| Formula | Symmetry | Case | Method | Remark | Result |
|---|---|---|---|---|---|
| Ag2CdSiTe4 | I-42m | - | MACE-MPA-0+D3(BJ) (machine-learned potential) | - | formation energy -0.09 eV/atom |
| Co₂PdNi₄ | No. 166 | - | r2SCAN+rVV10 | - | density of electronic states g(E) within roughly 0.2 eV on either side of the Fermi level 1.145 states/eV per atom; spin polarization around the Fermi energy -74.56 %; largest on-site spin moment 2.028 μ_B |
| HfTiInAl | No. 99 | neutral Ti_{Hf}, 32-atom cell, from the pure elements | GGA-PBEsol | - | formation energy -0.04 eV |
| In₃Al₂P₅ | No. 12 | - | HSE | - | density of electronic states g(E) within roughly 0.2 eV on either side of the Fermi level 0.333 states/eV per atom |
| W₂Mo₃Se₁₀ | - | Te_{Se} (site 2 of 5) in a sheet, 1 in 20 | TASK | doubtful | ionization potential (IP) 5.18 eV |
| Pb₄Sn₄SeS₅Te₂ | No. 42 | - | AM05 | - | calculated E_g 0.00 eV |
| (0 0 1) ZrVSe₄ surface | No. 4 | 13.1 Å film | r²SCAN | - | density of electronic states g(E) within roughly 0.2 eV on either side of the Fermi level 0.238 states/eV per atom; spin polarization around the Fermi energy 69.47 %; largest on-site spin moment 1.449 μ_B |
| AgInSe₂O₈ | No. 12 | F_{O} (site 2 of 3), 1 in 32 | HSE | - | substitution energy E_sub -0.05 eV |
| (0 1 0) MgCdZnS₃ surface | No. 44 | 7.9 Å film | LDA+U | - | calculated E_g 2.14 eV |
| Sc2AlN3 | P21/m | (100) surface, 5.3 Å film | r²SCAN | - | average distance from each atom to its closest neighbor 1.947 Å; slab thickness d between the centres of the outermost atoms 4.045 Å; shortest interatomic distance 1.844 Å |
| CsRbTlBi | Imm2 | (010) surface, 15.7 Å film | HSE | doubtful: it includes the strain energy of another functional's geometry | surface energy γ 0.18 J/m2 |
| MgFe4Sn6 | I-42m | (001) surface, 9.5 Å film | HISS | doubtful | spin polarization around the Fermi energy -12.22 % |